hybrid DFT (HSE06) predicts that Ge2SSeTe2 in Imm2 (remark: doubtful: it includes the strain energy of another functional's geometry) has a formation energy per atom of 0.17 eV atom⁻¹.